Formula, Space group, Functional, Remark, Mixing energy relative to SnGe9 and SnSi9 in the Imm2 structure [meV/atom]
SnSi3Ge6, Cm, SCAN, doubtful: it includes the strain energy of another functional's geometry, 24.39